[r²SCAN+rVV10] RbAgSe (Pnma): magnetization M = 0.00 μ_B/atom
[r²SCAN] MoB3 (R-3m): formation enthalpy = -0.30 eV atom⁻¹
[r²SCAN] Cs2BaF4 (Pbam, no. 55): average volume per atom = 25.7 Å³/atom
[r²SCAN+U] CoVO4 (R-3, no. 148): magnetization M = 0.00 μ_B/atom
[PBEsol with the coupling to phonons] LaThBeSi3 (Imm2, no. 44): electronic heat capacity coefficient γel = 6.02 mJ/(mol K²)
[r²SCAN with independent particles and HSE06's gap, at 589 nm] SnClF (stannous chlorofluoride) (Pnma, no. 62): birefringence Δn at 589 nm for a photon energy below the direct gap = 0.108, refractive index at 589 nm (for photon energies below the direct gap) = 2.00
[r²SCAN] FeNiSb4 (P2/m, no. 10): magnetization M = 0.00 μ_B/atom
[r²SCAN+rVV10] K2MgSnSe4 (I-42m, no. 121): magnetization M = 0.00 μ_B/atom
[PBEsol, from the optical spectrum] UScC2 (R-3m), wavelength: 633, thickness: 10: plasma frequency of the Drude term = 2.86 eV
[r²SCAN] OsAsP (P2/m): density = 10.29 g/cc, E_hull (compound itself excluded from the hull) = 43 meV/atom, cohesive energy = 5.19 eV atom⁻¹
[optB86b-vdW] Hf2Zr2B2Cl3 (R3m): average volume per atom = 17.8 Å³/atom
[r²SCAN] Rb2VO3F (Cm): density = 4.08 g/cc, E_hull (compound itself excluded from the hull) = 77 meV/atom, cohesive energy = 4.78 eV atom⁻¹
[HSE06] Sr2SnGeO6 (I4/m, no. 87): formation enthalpy = -2.27 eV atom⁻¹
[PBEsol] Au2GaAl3 (P-4m2, no. 115): formation enthalpy = -0.39 eV atom⁻¹
[r²SCAN with the coupling to phonons] La6YTh (Fm-3m, no. 225): electronic specific heat coefficient γ calculated with r2SCAN = 129.21 mJ/(mol K²)
[r²SCAN] Chevrel-phase LuMo6Se8: flat-surface absorptance averaged over the solar spectrum = 60 %, plasmonic figure of merit −ε′/ε″ at 633 nm = 0.00, 633 nm reflectivity = 46 %, visible light transmittance of a film 10 nm thick = 26 %, reflectivity difference ΔR between polarisations at λ = 633 nm = 4 points, second-largest principal plasma energy ħω_p as a fraction of the largest = 0.45